Computed values

When Rb2TeBrCl5 in I4mm, no. 107 is calculated with r²SCAN (remark: doubtful: the cell and its end members may not have kept one structure), the alloy formation enthalpy from the Fm-3m parent compounds Rb2TeCl6 and Rb2TeBr6 is 3.102 meV/atom.